First-principles data

compound & symmetry & method & remark & energy of formation [eV per atom] \\
\hline
monoclinic PtInF6 & C2/m, No. 12 & PET-MAD-S 1.6 (machine-learned potential) & doubtful: it includes the strain energy of another functional's geometry & -1.9 \\
tetragonal Mg5NiZn4 & P4/mmm, No. 123 & DFT-PBEsol & - & -0.1 \\
orthorhombic ordered Sc0.5In0.5N & Pmma, No. 51 & DFT-PBEsol & - & -0.9 \\
Heusler YAg2In & - & PET-OMat-S (machine-learned potential) & - & -0.4 \\
monoclinic TiMo3W2PtAl & Pm, No. 6 & DFT (r2SCAN) & - & -0.2 \\
Hf2ZnC & P63/mmc & PET-MAD-S 1.6 (machine-learned potential) & - & -0.7 \\
hexagonal Ca3Pd2In3Ge & P-62m, No. 189 & SevenNet-0 (machine-learned potential) & - & -0.6 \\
trigonal ordered Zr0.5Ti1.5CSe & P3m1, No. 156 & hybrid DFT (HSE06) & - & -1.3 \\
CdHg2S3 & Cc & SOGGA11 & - & -0.3 \\
In4PAs2Sb & I-42m & DFT-PBEsol & - & -0.2 \\
rhombohedral W6Ag & R-3, No. 148 & TM & doubtful: it includes the strain energy of another functional's geometry & 0.3 \\
trigonal HfZr2Ru3 & P-3m1, No. 164 & hybrid DFT (HSE06) & doubtful: it includes the strain energy of another functional's geometry & -0.9 \\
rhombohedral GeCr2VSe6 & R3, No. 146 & BEEF-vdW & doubtful: it includes the strain energy of another functional's geometry & -0.4 \\
tetragonal MoRh2Co & I4/mmm, No. 139 & hybrid DFT (HSE06) & doubtful: it includes the strain energy of another functional's geometry & -0.3 \\
Sn2Se3 & R-3m & PBEsol+D3(BJ) & - & -0.4 \\
tetragonal SrCuIn3 & I4mm, No. 107 & MACE-MPA-0 (machine-learned potential) & - & -0.3 \\